First-principles data

| crystal | space group | system | functional | remark | result |
|---|---|---|---|---|---|
| SbS2 | C2/m | +0.5% biaxial strain in the (001) plane | r2SCAN+D3(BJ) | without LO-TO splitting | maximum zone-center phonon frequency (no LO-TO splitting) 482 cm-1 |
| Ti3Ru4Ta | Pmmm | - | PBEsol | - | θ_D^el 448.6 K |
| ordered Cd0.625Hg0.375S | P3m1 | under biaxial strain of -2% in the (0001) plane | r2SCAN | - | average volume per atom 25.1 Å³/atom |
| LuNi2Si2 | I4/mmm | uniaxial [100] strain of +2% | SOGGA | - | N(E) within ~0.2 eV of E_F 0.584 states/eV per atom; total energy per atom referenced to zero strain 3.185 meV atom⁻¹; tension-positive uniaxial stress 3.844 GPa |
| MgCd2WO6 | R3 | at 7.5 GPa | r2SCAN | - | dilatation ΔV/V -4.653 % |
| BaPd2Sn2 | C2/m | - | MACE-MPA-0 (machine-learned potential) | - | average volume per atom 26.2 Å³/atom |
| Sr2Sc | I4/mmm | - | HISS | - | mean magnitude of the group velocity on the Fermi surface 2.047 10⁵ m/s |
| Ti2Ir | I4/mmm | - | WC | - | N(E) within ~0.2 eV of E_F 0.436 states/eV per atom; mean magnitude of the group velocity on the Fermi surface 4.406 10⁵ m/s |
| Zr3S2Se4 | R3 | ε = +2% along [0001], all other strain components zero | rVV10 | without LO-TO splitting | maximum zone-center phonon frequency (no LO-TO splitting) 288 cm-1 |
| LaIrZn | P-6m2 | - | RPA@r2SCAN | - | enthalpy of formation -0.51 eV atom⁻¹ |
| Ca2HgZn3O6 | P3m1 | - | r2SCAN | - | m_e* 0.22 m_e |
| AuAlS2 | P63/mmc | - | r2SCAN | - | theoretical E_g^dir 2.220 eV |
| Sc2ZrMg | Pmm2 | - | PBEsol | - | ν_VRH 0.286; longitudinal sound speed in the polycrystalline material 5.150 km/s; polycrystalline shear wave velocity 2.820 km/s; θ_D^el 330.7 K |
| MnCuAl2 | P4/mmm | - | r2SCAN | - | average volume per atom 13.3 Å³/atom |
| MgCrH6 | R-3 | - | PBEsol | - | ρ 2.772 g cm⁻³; mean distance to the closest neighbouring atom 1.752 angstrom; unit cell dimension c 7.202 angstrom; average H-site bond length (2 nearest neighbors) 1.711 angstrom |
| MgTi2Ir | Fm-3m | - | optPBE-vdW | - | K_0 143 GPa |
| Ca8LiPd3 | P422 | - | r2SCAN | - | enthalpy of formation -0.37 eV atom⁻¹ |
| InCdGaF6 | P312 | - | PET-MAD-S 1.6 (machine-learned potential) | - | K_0 36 GPa |
| Sc2InGaN4 | Amm2 | -1.2% uniaxial strain along [100] | r2SCAN | - | a-axis length 3.376 angstrom; lattice parameter b 6.853 angstrom; unit cell dimension c 9.650 angstrom; ρ 4.917 g cm⁻³; mean distance to the closest neighbouring atom 2.036 angstrom; minimum first-shell coordination distance d_min of N 1.989 angstrom |
| Li2PdCu9 | P-3m1 | - | r2SCAN | - | enthalpy of formation -0.04 eV atom⁻¹ |
| C11b Cr2Al | I4/mmm | - | HSE06 | without LO-TO splitting | maximum zone-center phonon frequency (no LO-TO splitting) 439 cm-1 |
| ordered Ba0.5Sr0.5I2 | R-3m | - | rev-vdW-DF2 | - | Γ-point frequency of the computational cell's topmost phonon branch 98.15 cm-1 |
| MgHg2BeZn2S6 | Cm | - | r2SCAN | - | mean clamped-ion dielectric constant 5.847; mean long-wavelength refractive index 2.418 |
| Sc6As2PSe3 | C2/m | - | HSE06 | without LO-TO splitting | maximum zone-center phonon frequency (no LO-TO splitting) 318 cm-1 |